| Compound | Space group | System | observed | Functional | Remark | Result |
|---|---|---|---|---|---|---|
| monoclinic MnFe₃B₄ | Pm | (012) surface, outermost layer 2 B, subsurface 2 Fe | - | DFT (r2SCAN) | - | work function 5.0 eV |
| hexagonal YMgAg | P6̄2m | (101̄0) surface, outermost layer Y, subsurface Ag | - | DFT (r2SCAN) | - | isotropic part of the surface stress tensor (positive for tension) 0.5 N/m |
| monoclinic Cs₃Yb(SO₄)₃ | Cc | (010) surface, outermost layer Cs (out of CsO), subsurface O (out of CsO) and Cs | - | DFT (r2SCAN) | - | γ_surf 0.2 J/m2 |
| Mg₀.₆₂₅Cu₀.₃₇₅WO₄ | P2/c | randomly mixed alloy | - | hybrid DFT (HSE06) | - | calculated band gap Eg 3.3 eV |
| rock-salt barium monoxide | Fm3̄m | (210) surface, outermost layer BaO, subsurface BaO, from the bulk band edges | BaO (Fm-3m): ionisation energy = 5 eV (photoemission threshold) | DFT (r2SCAN) | - | VBM depth below vacuum 3.1 eV |
| MgZnSeS | P3m1 | V on Mg's site, in the growth that favours it most | - | r²SCAN with HSE06 band edges | - | E_form (EF at midgap) 0.66 eV |
| BaY4Si5O17 | P21/m | Al on Si's site, site 2e at 0.06 0.25 0.78 | - | r²SCAN with HSE06 band edges | further charges may be stable | emission linewidth at room temperature for electron capture by the 0 charge state 0.77 eV |
| TaW | Cmmm | (010) surface, ending in TaW over TaW | - | DFT (r2SCAN) | - | change in distance of the outermost Ta atoms from the slab midplane on relaxation 0.01 Å; change in distance of the outermost W atoms from the slab midplane on relaxation -0.16 Å |
| orthorhombic MgNi₂O₃(O₂) | Cmcm | - | - | DFT (r2SCAN) | - | magnetic moment per atom 0.0 μB/atom |
| anorpiment (arsenic(III) sulfide) | P1̄ | S antisite on the As site (S_As), Wyckoff 2i, at 0.19 0.83 0.16 in direct coordinates | - | DD-RSH-CAM | further charges may be stable | (1+/1-) thermodynamic transition level above the valence band edge 1.34 eV; (1+/1-) thermodynamic transition level below the conduction band edge 1.70 eV |
| monoclinic Al₇BN₈ | Cm | - | - | DFT (r2SCAN) | - | energy above hull (E_hull) 136 meV atom⁻¹; cohesive energy Ec 5.82 eV/atom; crystallographic density Dx 3.30 g cm⁻³ |
| orthorhombic Na₂PbI₄ | Cmmm | Pb-site vacancy (V_Pb) | - | hybrid DFT (HSE06) | - | (2+/1+) thermodynamic transition level above the valence band edge 0.04 eV; (2+/1+) thermodynamic transition level below the conduction band edge 3.52 eV |
| trigonal ordered Ba₀.₅Sr₀.₅ZnOSe | P3m1 | O-site vacancy (V_O), Wyckoff 1c, x = 2/3, y = 1/3, z = 0.45 | - | DD-RSH-CAM | further charges may be stable | (2+/1+) thermodynamic transition level above the valence band edge 2.05 eV; (2+/1+) thermodynamic transition level below the conduction band edge 1.96 eV; (1+/0) thermodynamic transition level above the valence band edge 2.46 eV; (1+/0) thermodynamic transition level below the conduction band edge 1.55 eV |
| monoclinic Tl₂CeP₂S₇ | P2₁/c | (001) surface, outermost layer TlS, subsurface P | - | r²SCAN+rVV10 | - | unoccupied surface-state depth (Ec − Ess) 0.22 eV; isotropic part of the surface stress tensor (positive for tension) 0.4 N/m |
| orthorhombic CsAs₂Se₃ | Pnma | F dopant on a Se site (F_Se), Wyckoff 8d, x = 0.12, y = 0.51, z = 0.34 | - | r²SCAN+rVV10 with HSE06 band edges | - | E_ZPL (hole capture, initial charge 0) 1.30 eV; lattice relaxation energy for hole capture by the 0 charge state 0.77 eV; mean phonon energy ħω for hole capture at q = 0 13 meV; lower-bound estimate of the Huang–Rhys parameter S for hole trapping in charge state 0 60.2; classical hole capture barrier from the configuration coordinate diagram (initial charge 0) 0.09 eV; emission peak energy for radiative hole capture in charge state 0 0.52 eV |
| Mo₀.₆₅Zr₀.₃₅Se₂ | R3m | randomly mixed alloy | - | r²SCAN+rVV10 | - | mean separation between nearest-neighbor molybdenum and selenium atoms 2.55 Å; mean separation between nearest-neighbor zirconium and selenium atoms 2.67 Å |